- gas-phase reaction GaH2(NMe2) → GaH3 + MeN=CH2: ωB97M-V//PBE0-D3(BJ) (remark: not checked against measurements) enthalpy of activation at 298 K (one step) 162.3 kJ/mol, one-step activation free energy at 298 K and 1 bar 161 kJ/mol, one-step activation free energy at 500 K and 1 bar 160 kJ/mol, one-step activation free energy at 700 K and 1 bar 160 kJ/mol
- dissociation step O2(a) → 2 O(a) over Rh(111) with an adlayer of 2.0 CH2CHCH2 per nm², supercell area of 1.01 nm²: optB88-vdW//rev-vdW-DF2 (remark: the same calculation in rev-vdW-DF2 missed its lab check on clean surfaces' barriers; the clean surface's value is doubtful) difference in gas-referenced transition-state energy between the covered and clean surfaces (covered − clean) -0.18 eV
- Co substituting for Si at the Σ11 (113)[1-10] symmetric tilt grain boundary in fluorite CoSi2, one antisite atom per 0.94 nm²: r²SCAN (remark: not checked against measurements; the host has moments that may be an artifact; the fracture surfaces are metastable) Rice-Wang Δ(2γ_int) per antisite atom, negative if embrittling, with the antisite atom at its most stable site on either fracture surface -0.46 eV, antisite-induced change in the work of separation per area, most stable site on either fracture surface -0.08 J/m^2, ΔE_seg (free surface) for an antisite atom moving from a bulk CoSi2 substitutional site to its lowest-energy site on either fracture surface, negative if bound -1.36 eV
- eta-AuSn4 (Ccce), r²SCAN geometry, c < a < b setting: r²SCAN+SOC + Boltzmann transport with a constant mean free path (remark: not checked against measurements) transverse Lorentz-force magnetoresistance Δρ/ρ (mean over three axes, B × MFP = 100 T nm) 4.3 %, transverse Lorentz-force magnetoresistance Δρ/ρ (mean over three axes, B × MFP = 1000 T nm) 86 %, ordinary (orbital) longitudinal magnetoresistance averaged over three axes at a field–mean-free-path product of 100 T nm 1.9 %, ordinary (orbital) longitudinal magnetoresistance averaged over three axes at a field–mean-free-path product of 1000 T nm 30 %
- amorphous In-Ga-Zn oxide (In:Ga:Zn = 1:1:2), O atom (bonded to 1 In, 1 Ga and 2 Zn; 3.23 Å from the defect) at an O vacancy (charge 0; the missing O was bonded to 1 In, 1 Ga and 2 Zn; nearest metals In at 1.5 Å, Zn at 2.2 Å, Zn at 2.3 Å, Ga at 2.7 Å and Zn at 3.5 Å): LAK on r²SCAN geometries (remark: such values missed their lab check; a learned potential made the glass) oxygen-17 quadrupolar coupling C_Q 2.74 MHz
- an adlayer of NH2 on Ru(0001), 1.02 nm² cell: rev-vdW-DF2 (remark: the surface itself rearranges; at best metastable in rev-vdW-DF2; lies above a mixture of thinner and denser layers in rev-vdW-DF2) E_form per adsorbate (mean, 14.7 nm⁻², reference states NH3(g), H2(g)) 0.20 eV
- O_i in a-In-Zn-O (In:Zn = 1:2), averaged across sites: HSE06 (remark: a learned potential made the glass; not checked against measurements, and a related check on crystals missed) (0/2−) level relative to the valence band maximum 1.40 eV
- bare Cu(111) surface, inhibitor layer of butylamine (bound by BuNH2 → C4H10N* + ½ H2), surface cell area 1.48 nm²: r²SCAN+rVV10 (remark: this method missed its lab check on layers' densities and losses; the full layer is unfavourable at 200 °C and 100 Pa) saturated surface coverage, with filling stopped when sites run out or the energy gain per further molecule is more than 0.5 eV below that of the first 6.1 molecules per nm²